DFT results

Within r²SCAN + harmonic transition-state theory, an O vacancy near the interface of SiO2 on polar 4H-SiC surfaces (5.2 Å into the amorphous SiO2 from interface 1, the Si face, (0001), of 4H-SiC against SiO2, total charge 0, reaction: Si-Si + HF → Si-F + H-Si) (remark: one path at one site in one model; only H's modes are counted, with one too many at the saddle; no tunnelling; not checked against measurements) is found to have a forward-rate isotope ratio, H over D, at T = 125 °C of 2.6, a forward-rate isotope ratio, H over D, at T = 400 °C of 1.7, a reverse H/D kinetic isotope effect at 125 °C of 1.7 and a reverse H/D kinetic isotope effect at 400 °C of 1.3.
a Si_3≡Si• defect near the interface of the HfO2/SiO2/Si(001) stack (0.6 Å into the Si from interface 4, the lower (001) face of Si against SiO2, total charge 0, reaction: Si• + H2O → Si-OH + H) was studied in r²SCAN + harmonic transition-state theory (remark: one path at one site in one model; the released atom ends up bonded, not free; only H's modes are counted; no tunnelling; not checked against measurements), where its forward-rate isotope ratio, H over D, at T = 125 °C equals 6.7, its forward-rate isotope ratio, H over D, at T = 400 °C equals 3.0, its reverse H/D kinetic isotope effect at 125 °C equals 2.0 and its reverse H/D kinetic isotope effect at 400 °C equals 1.7.